Computed values

Compound; Symmetry; Functional; Result
V2TiC2; Immm; r²SCAN+DMFT at 600 K with a fixed double counting, paramagnetic; "DMFT bandgap Eg in the PM phase 0.0 eV; effective mass enhancement from dynamical mean-field theory 1.18; largest equal-time local moment along one axis in DMFT 1.74 μ_B; largest long-lived local moment of the paramagnet along a single axis from dynamical mean-field theory 0.07 μ_B"
Cu3AsTe4; I-42m; r²SCAN+rVV10; total magnetic moment per atom 0.00 Bohr magnetons per atom